Formula & Functional & Remark & Glass-limit thermal conductivity at 300 K from Cahill's formula [W/mK] & Glass-limit thermal conductivity from Cahill's formula for T ≫ Θ_D [W/mK] & Longitudinal acoustic (LA) sound velocity v_LA [km/s] & S-wave velocity [km/s] \\
\hline
a-Si0.81La0.19O1.482N0.282 & r²SCAN+rVV10 & a learned potential made the glass & 0.99 & 1.1 & 5.42 & 3.15 \\
amorphous 57.5Bi2O3-19.5Ta2O5-23WO3 (mol%) & r²SCAN+rVV10 & a learned potential made the glass & 0.52 & 0.53 & 2.94 & 1.55 \\